crystal & system & method & minimum bond distance r_min(N–Ti) [angstrom] & length of the longest nitrogen–titanium bond [angstrom] \\
\hline
bare TiN(111), ending in Ti & surface N atom (bonded to 6 Ti; 1.1 Å below the surface's top heavy atom; one of 12 alike) & r2SCAN+rVV10 & 2.06 & 2.11 \\